Simulation summary

the second transition state in the aqueous oxidation of the Ge-H bond of Ge(GeH3)2F-H (a cluster model of germanium) by HO2⁻, 3 further explicit waters, etchant at 1 mol/L, multistep oxidation; at this point: H-O forms, Ge-H breaks, O-O breaks and H transfer by B3LYP-D4/C-PCM => Ge-H distance (bond to the leaving group) 1.698 Å, magnitude of the imaginary frequency 820 cm-1
Al5Mo (#167) by r²SCAN (remark: not checked against measurements) => Schottky defect formation energy per formula unit (defects far apart) 5.88 eV, antisite pair formation energy (defects far apart) 3.30 eV, Al Frenkel pair formation energy (defects far apart) 5.57 eV
the reaction CHCHCHCO* + O* → CCHCHCO* + OH* on Ru(0001) by harmonic transition-state theory on RPBE//rev-vdW-DF2 => log10 of the forward rate constant in s⁻¹ (200 °C, per site at unit coverages) -1.3, log10 of the forward rate constant in s⁻¹ (300 °C, per site at unit coverages) 1.3, log10 of the forward rate constant in s⁻¹ (400 °C, per site at unit coverages) 3.1, log10 of the backward rate constant in s⁻¹ (300 °C, per site at unit coverages) 3.7
layered hexagonal (held flat) ZnO with Mg on 8.33% of the cation sites, stress-free, one quasi-random Zn44Mg4O48 cell by r²SCAN (remark: not checked against measurements) => energy relative to the wurtzite phase 103.3 meV per formula unit
gas-phase dissociation SbH2(SiMe3)⁻ → SbH(SiMe3)⁻ + H by ωB97M-V//ωB97X-D3(BJ) (remark: not checked against measurements; the ion is at best metastable) => dissociation energy at 0 K 0.72 eV
hydroxylated monoclinic HfO2(-111), with 2.3 terminal OH and 2.3 bridging OH per nm², surface O atom (bonded to 3 Hf, and to Si of the adsorbate; 1.3 Å below the adsorbate-free surface's top heavy atom) beside reacted SiCl2 (split into ClSi (on Hf and O) and Cl (on Hf)), coverage 0.76 per nm² by PBEsol ΔSCF on r2SCAN+rVV10 geometries (remark: its lab check passed, but had no case like this; other products may be lower) => core-level O 1s binding energy (from the vacuum level of the adsorbate-free surface, calibrated to one measured line) 536.28 eV, core-level O 1s binding-energy shift (relative to the substrate's own line) 0.93 eV
tausonite (SrTiO3), titanium-site magnesium (Mg_Ti) by r2SCAN with HSE06 band edges (remark: the host's gap is unsure; the carriers probably lie mostly on the host's atoms) => transition level above valence band (0/-2) 0.39 eV, transition level below conduction band (0/-2) 2.94 eV
low-density non-crystalline InGaZnO4 (mass density 5.24 g/cm³), O atom (bonded to 1 Ga and 2 Zn; 3.65 Å from the defect) at interstitial H (charge -1; as a hydroxyl; nearest metals Ga at 2.4 Å, Zn at 2.5 Å, Zn at 2.5 Å, In at 2.6 Å and In at 3.1 Å) by HSE06 on r2SCAN geometries (remark: such values missed their lab check; a learned potential made the glass; metals trap two of the electrons, and in HSE06 such forms are almost never as stable as charge +1; includes a lasting rearrangement of the glass) => quadrupole coupling C_Q of ¹⁷O 5.25 MHz
InP (#216), Ga_In at the (111) intrinsic stacking fault, defect charge of 0 by r2SCAN (VASP) => Bader charge of Ga (on the site nearest the fault plane) 0.9 e, shortest Ga-P distance (on the site nearest the fault plane) 2.407 Å, displacement of Ga off its site (on the site nearest the fault plane) 0.00 Å, Bader charge of Ga (far from the fault) 0.9 e, shortest Ga-P distance (far from the fault) 2.407 Å, displacement of Ga off its site (far from the fault) 0.01 Å
germanium–rhodium neutral-atom pair in isolation, lowest electronic state found, interaction energy divided by the bare nuclear Coulomb repulsion by scalar-relativistic r2SCAN (remark: not checked against measurements) => screening function (1.3 Å apart) 0.00219, screening function (1.4 Å apart) 0.00134, screening function (1.5 Å apart) 0.000748, screening function (1.6 Å apart) 0.000338, screening function (1.8 Å apart) -0.000132, screening function (2 Å apart) -0.000326
initially clean, siloxane-terminated α-quartz SiO2(0001) surface after adsorption of 3.5 HCl molecules per nm², 1.44 nm² surface cell by RPBE//r2SCAN+rVV10 (remark: a rebuilt layer, which a real surface needn't reach) => shift of the vacuum level from the unmodified surface (against the potential deep in the slab) -0.43 eV
freestanding (010)-oriented brookite (Pbca) TiO2 film 8 cation layers thick, Miller indices referred to a 9.2 × 5.4 × 5.1 Å cell, clean surface by r2SCAN+rVV10 (remark: not checked against measurements) => surface stress along the cell's 5.12 Å edge (positive if tensile) 0.87 N/m, surface stress perpendicular to the cell's 5.12 Å edge (positive if tensile) -2.13 N/m, magnitude of the shear surface stress along the cell's 5.12 Å edge 0.00 N/m
gas-phase reaction V(OH)4 → V(OH)3 + OH by PBE0-D3(BJ) => V-O distance to the leaving ligand in the reactant 1.785 Å, total Wiberg-Mayer bond order to the leaving ligand 0.94, relaxed force constant of the bond that breaks 379 N/m, Bader charge on the leaving ligand in the reactant -0.57 e, electronic dissociation energy to unrelaxed fragments 425 kJ/mol
Na atom inserted into amorphous Ta50N32O18, inserted into the largest voids, then relaxed, average over sites by PBEsol on r2SCAN geometries (remark: not checked against measurements; a learned potential made the glass; the glass settled further at some sites) => solution energy (against bulk Na) -0.84 eV
bare Cu(111), reaction [C4H9S]* + Hf(NMe2)4 → NMe2* + [C4H9S]Hf(NMe2)3 (Hf(NMe2)4 = tetrakis(dimethylamido)hafnium) at a full inhibitor layer of butanethiol (bound by BuSH → C4H9S* + ½ H2; 6.1 per nm²), 1.48 nm² cell, gas at 10 Pa by transition-state theory on rev-vdW-DF2//r2SCAN+rVV10 (remark: not checked against measurements; a surface atom is drawn up, over an unknown barrier; an inhibitor lifts off the surface, over an unknown barrier; from a constrained structure, not a true saddle; includes a rearrangement of the surface; the final products' energy is unknown; the top may be a constrained point on the way into the layer; with estimated vibrations) => log10 of the net rate per site in s⁻¹, ignoring competing reactions (150 °C) -36.6, log10 of the net rate per site in s⁻¹, ignoring competing reactions (250 °C) -30.6, log10 of the net rate per site in s⁻¹, ignoring competing reactions (350 °C) -26.5
splitting of surface-bound AlH2(acac) into AlH2 and acac adsorbates on the RhAl(110) surface terminated by aluminum and rhodium, acac: acetylacetonate by RPBE//rev-vdW-DF2 (remark: the barrier may be too low, as DFT didn't follow the whole path) => activation barrier from the adsorbed reactant 4.20 eV, energy of the transition state relative to the gas-phase reactant 1.90 eV
Hf0.5Zr0.5O2:Bi (Pca2₁, 18.8% cation-site substitution, 4.69% of O sites vacant for charge balance), stress-free, one Hf13Zr13Bi6O61 SQS, monodomain, 1 = long axis, 3 = polarization direction with fluorite as the nonpolar reference by GGA-PBEsol (remark: not checked against measurements; the polar phase is strongly distorted) => piezoelectric constant e33 -0.21 C/m², piezoelectric constant e31 -0.71 C/m², piezoelectric constant e32 -1.80 C/m², piezoelectric constant e15 -0.08 C/m², piezoelectric constant e24 0.53 C/m²
reaction Al(EtCp)Cl* → AlCl* + (EtCp)* on Al/Co-terminated CoAl(110) by r2SCAN+rVV10//rev-vdW-DF2 (remark: the same calculation in rev-vdW-DF2 missed its lab check; the slab's lower magnetic state isn't used) => activation barrier from the adsorbed reactant 0.70 eV
(Sr, H) co-doped anatase TiO2 (1 Sr_Ti + 2 H_i in 8 f.u.), space group P2, fully optimized lattice, most stable atomic arrangement found, axes referred to ideal anatase with a ≤ b by PBEsol on r2SCAN+rVV10 geometries (remark: not checked against measurements) => mean Born effective charge of Ti along a 6.03 e, mean Born effective charge of Ti along b 6.03 e, mean Born effective charge of Ti along c 5.45 e, mean Born effective charge of Sr along a 2.48 e, mean Born effective charge of Sr along b 2.48 e, mean Born effective charge of Sr along c 2.82 e
gaseous FeF2(CO)⁺, sextet, cation of: carbonyldifluoroiron by r2SCAN-D4//ωB97X-D3(BJ) => electronic energy of the quartet relative to the sextet 0.13 eV
In-Ga-Zn oxide (amorphous, 10:1:1 metal atomic ratio), interstitial H (charge 0; as H on metal; nearest metals Zn at 1.8 Å, In at 2.4 Å, Ga at 2.7 Å, In at 3.0 Å and Ga at 3.1 Å) by HSE06 on r2SCAN geometries (remark: not checked against measurements; a learned potential made the glass; this form is never the stable one in HSE06) => standard deviation of the whole ESR pattern from In, Ga and H hyperfine splittings 23.1 mT, standard deviation of the whole ESR pattern from In, Ga and H hyperfine splittings (without the nucleus that adds most) 12.9 mT, participation ratio of the spin (as a share of a cell of about 180 atoms) 0.024
freestanding Hf0.5Zr0.5O2 membrane with (100) faces and 6 cation layers, derived from the antipolar orthorhombic Pbca polymorph, hkl for a 10.0 × 5.2 × 5.1 Å cell, Hf/Zr planes alternating, 2 × (O → NH) per face per 27 Å² by r2SCAN+rVV10 (remark: not checked against measurements) => mean cation Bader charge in cation layer 1 (counted from the surface, mean of both faces) 2.50 e, mean cation Bader charge in cation layer 2 (counted from the surface, mean of both faces) 2.62 e, mean cation Bader charge in cation layer 3 (counted from the surface, mean of both faces) 2.67 e
Pt2Si (I4/mmm) by PBEsol + Boltzmann transport (remark: the same calculation in r2SCAN missed its lab check) => phonon-limited resistivity at 295 K (along a) 4.64 μΩ cm, phonon-limited resistivity at 295 K (along c) 3.34 μΩ cm, phonon-limited resistivity at 295 K (averaged over directions) 4.11 μΩ cm
Si, nitrogen-antimony pair (N_i–Sb_Si), q = +1, S = 1/2, approximate Cs symmetry by HSE (remark: sensitive to the k-mesh) => net spin on all the N atoms 0.02 electrons, net spin on all the Sb atoms 0.04 electrons, net spin on all the Si atoms 0.93 electrons